First-principles data

We ran r²SCAN+rVV10 on Ti(OiPr)4 adsorbed on fluorinated bixbyite In2O3(111), with 3.4 bridging F per nm² (not dissociated, surface concentration 0.56E14 cm-2) (remark: a bond of the surface opens) and found that its d_min(O_ads-In_surf) is 2.25 Å, its d_min(Ti_ads-O_surf) is 2.10 Å, its largest change in Ti-O bond length on adsorption is 0.119 Å and its largest change in C-O bond length on adsorption is 0.037 Å.